Q: What does r2SCAN give for FeSc2S4 (space group Fd-3m)?
A: The magnetic moment per atom is 0.00 Bohr magnetons per atom.